SnHfSi$_2$O$_8$ (space group C2/m, monoclinic) | r2SCAN | mass density 6.674 g/cm3 | average nearest-neighbor distance 1.838 angstrom | a-axis lattice constant 9.028 angstrom | unit-cell parameter b 5.881 angstrom | length of lattice vector c 4.513 angstrom | angle β between the conventional lattice vectors a and c 91.32 deg
rock-salt PbSe | DD-r2SCANH+SOC | theoretical smallest direct gap 0.159 eV; vs experimental value: smallest direct gap 0.29 eV (rocksalt, 300 K, direct)
KNaLiVSe4 (space group I-4) | PBEsol (remark: doubtful) | static dielectric constant 12.1
BaAuSn (space group P6$_3$/mmc, hexagonal), +0.75% biaxial strain in the (11-20) plane | PBEsol | atomic volume 31.0 Å³ per atom
Al5AsSb4 (space group R3m), +2.25% shear strain between [0001] and [11-20] | HSE06 | lowest zone-center optical phonon frequency (negative if imaginary) 40.44 cm-1
Ti$_2$Pd$_2$GeSi (space group R3m, rhombohedral), +1.2% biaxial strain in the (0001) plane | HSEsol | theoretical band gap 0.93 eV
NbWTe₄ (space group P2/m, no. 10) | HSE06 | theoretical band gap 0.00 eV
W$_4$Mo (space group C2/m, monoclinic) | r2SCAN+SOC | near-Fermi-level density of states (DOS, window half-width ≈ 0.2 eV) 0.394 states/eV per atom
CsClF$_6$ (space group R$\bar{3}$, rhombohedral) | r2SCAN | atomic volume 17.2 Å³ per atom
Rb$_4$ClBr$_3$ (space group Pm$\bar{3}$m, cubic) | HSE06 | C44 4.53 GPa | Poisson's ratio from the Hill-averaged bulk and shear moduli 0.275 | isotropic aggregate V$_P$ 2.690 km/s | polycrystalline shear wave velocity 1.499 km/s | Θ$_D$ (elastic) 144.0 K
NaGaO$_2$ (space group R$\bar{3}$m, rhombohedral) | HSE06 | heat of formation -1.61 eV/atom
MnFeSe$_2$ (space group P$\bar{4}$m2, tetragonal) | PBEsol+DMFT | maximum dynamically screened moment of a d shell in the paramagnetic state 2.707 μ_B | max. d-shell μ$_{inst}$ 3.141 μ_B